DFT results

Formula & System & Functional & ⁶⁹Ga quadrupole coupling constant [MHz] & Voronoi atomic spin population ρ [electrons] \\
\hline
wurtzite GaN & silicon–lithium complex (Si$_{Ga}$–Li$_{Ga}$), charge +1, spin 1, about C1 symmetry, nucleus: Ga with 4 N at 1.93 to 1.98 Å, 1.94 Å from the atom with the most spin & r2SCAN on HSE06 geometries & -10.9 & -0.006 \\